Computed values

According to HSE06 on r2SCAN geometries, P6_3mc ZnO with a substitutional Hf_Zn concentration of 8.8×10²⁰ cm⁻³ (2.08% of Zn sites) (neutral dopants on a regular lattice, r2SCAN cell of the dopant-free crystal, SOC off) (remark: this method missed its lab check) has a calculated change in Eg with doping (host-like valence edge to host-like conduction edge) of -0.189 eV.
According to r²SCAN, Ta at an interstitial site in 4H-carborundum [P63mc, #186] has a closest tantalum–carbon distance, charge state +5 of 2.01 angstrom, a closest tantalum–carbon distance, charge state +4 of 1.96 angstrom, a closest tantalum–carbon distance, charge state +2 of 2.04 angstrom, a closest tantalum–carbon distance, charge state 0 of 2.20 angstrom and a closest tantalum–carbon distance, charge state -1 of 2.21 angstrom.